First-principles data

When Ge–Ge scission by HF in aqueous media (germanium modeled as the GeH2(GeH3)–GeH3 cluster) (without additional explicit water molecules, etchant 1 mol L⁻¹, direct path (no adduct)) is calculated with ωB97M-V/C-PCM//B3LYP-D4 (remark: this method missed its lab check; the change with temperature is unreliable; ωB97M-V's barriers for Ge and SiGe are far above those from measured etch rates), the log10 of the Eyring rate constant per bond (s⁻¹) at 80 °C and 1 M etchant is -19.6.
We ran LC-ωPBE-D3(BJ)/SMD//B3LYP-D4 on the aqueous cleavage of the Sn-O bond of Sn(OH)3-OSn(OH)2CH3 (a cluster model of a tin-oxo resist) by H2O2 (keeping its O-O bond) (1 M etchant, 3 more waters treated explicitly, bond from the metal to the incoming group forms first) (remark: this method missed its lab check; the metal has fewer neighbors than in many solids, so may react far more easily than its film; the metal may hold too few waters; ωB97M-V's barriers on metals are below measured ones; forms with a further bridge, which can be much lower, were left out) and found that its log10 of the Eyring rate constant per bond (s⁻¹) at 25 °C and 1 M etchant is 4.5.